Calculated properties

transition-state theory on HSE06-D3(BJ)//r2SCAN+rVV10 with a ωB97M-V cluster correction predicts that the etch step (*Ge)(*GeH)2GeBr + H2O(g) → (*Ge)(*GeH)GeBr(OH) + *GeH2 (H2O breaking the Ge-Ge chain bond) on slab of Ge(110) whose top-layer atoms are each capped with one H (simulation box with 1.36 nm² in-plane area) (remark: r2SCAN+rVV10 missed its lab check on barriers) has a log base 10 of the number of barrier crossings per second per open site from the gas at 25 °C and 1 Torr of -39.7, a log base 10 of the number of barrier crossings per second per open site from the gas at 250 °C and 1 Torr of -21.6, a log base 10 of the number of barrier crossings per second per open site from the gas at 600 °C and 1 Torr of -11.8, a log₁₀ of the surface reaction rate constant k (s⁻¹) from the adsorbed state at 25 °C of -33.9 and a log₁₀ of the surface reaction rate constant k (s⁻¹) from the adsorbed state at 250 °C of -14.8. transition-state theory on RPBE//r2SCAN+rVV10 predicts that the reaction GeH3(g) + H* → GeH4(g) (abstraction by a radical) at a surface Si atom on H-covered Si(111) (1.15 nm² cell) (remark: r2SCAN+rVV10 missed its lab check on barriers; a barrierless path may exist) has a decadic logarithm of the rate per available site in 1/s, from the gas phase over the barrier, at 1 Torr and 400 °C of 2.9, a decadic logarithm of the rate per available site in 1/s, from the gas phase over the barrier, at 1 Torr and 600 °C of 3.2, a decadic logarithm of the rate per available site in 1/s, from the gas phase over the barrier, at 1 Torr and 800 °C of 3.5 and a decadic logarithm of the rate per available site in 1/s, from the gas phase over the barrier, at 1 Torr and 1000 °C of 3.6. transition-state theory on rev-vdW-DF2//r2SCAN+rVV10 gives the reaction O-Sc(C5H5)2* + H2O → O-Sc(C5H5)(OH)* + CpH (co-reactant's ligand exchange; following O-H* + ScCp3 → O-Sc(C5H5)2* + CpH; the grafted Sc is bonded to one O and one OH of the surface) on α-cristobalite SiO₂(101) at a hydroxyl coverage of 4.9 nm⁻² (one OH per silanol Si) (simulation box cross-sectional area: 1.63 nm2) (remark: r2SCAN+rVV10 missed its lab check on barriers; the products lie above the transition state) a decadic logarithm of the rate of passage over the barrier (s⁻¹ per empty site) starting from gas at 1 Torr and 300 °C of 3.9, a decadic logarithm of the rate of passage over the barrier (s⁻¹ per empty site) starting from gas at 1 Torr and 400 °C of 3.6, a log10 k for the surface reaction of the adsorbed reactant (k in s⁻¹, 100 °C) of 2.2, a log10 k for the surface reaction of the adsorbed reactant (k in s⁻¹, 200 °C) of 4.2, a log10 k for the surface reaction of the adsorbed reactant (k in s⁻¹, 300 °C) of 5.5 and a log10 k for the surface reaction of the adsorbed reactant (k in s⁻¹, 400 °C) of 6.4. transition-state theory on rev-vdW-DF2//r2SCAN+rVV10 predicts that the etch step (*N)SiCl3 + HF(g) → *NH + SiCl3F(g) (HF breaking the last Si-N back bond; once the site has reacted with 2 HCl) on (0001) face of beta-Si₃N₄ bearing 6.0 chlorine atoms and 6.0 NH groups per square nanometer (simulation box with 1.50 nm² in-plane area) (remark: r2SCAN+rVV10 missed its lab check on barriers; a higher saddle may lie on the way; includes the strain of a crowded layer) has a log base 10 of the number of barrier crossings per second per open site from the gas at 25 °C and 1 Torr of -5.0, a log base 10 of the number of barrier crossings per second per open site from the gas at 250 °C and 1 Torr of -1.9, a log base 10 of the number of barrier crossings per second per open site from the gas at 600 °C and 1 Torr of -0.2, a log₁₀ of the surface reaction rate constant k (s⁻¹) from the adsorbed state at 25 °C of 1.3 and a log₁₀ of the surface reaction rate constant k (s⁻¹) from the adsorbed state at 250 °C of 5.8.